First-principles data

the third intermediate in the aqueous cleavage of the Ge-O bond of Ge(OH)2F-OSiH3 (a cluster model of SiGe's oxide) by OH⁻ (3 further explicit waters, etchant at 1 mol/L, associative path; at this point: adduct) was studied in B3LYP-D4/C-PCM, where its d(Ge–O) for the bond to the leaving group equals 1.872 Å.
Within B3LYP-D4/C-PCM, the fourth transition state in the aqueous cleavage of the Ge-O bond of Ge(OH)3-OGe(OH)3 (a cluster model of GeO2) by water (4 further explicit waters, in pure water, associative path; at this point: Ge-O breaks) is found to have a d(Ge–O) for the bond to the leaving group of 2.589 Å and an imaginary-mode frequency ν<sub>i</sub> (magnitude) of 40 cm⁻¹.